DFT results

[DD-RSH-CAM with spin-orbit coupling] chalcopyrite LiGaTe2: calculated band gap = 2.68 eV; vs experiment: band gap = 2.31 eV (chalcopyrite)